First-principles data

Task: estimate the GGA-PBEsol result for the UNa2S3 (010) surface (space group C2/m) (thickness t = 5.9 Å).
Answer: ionization energy 3.4 eV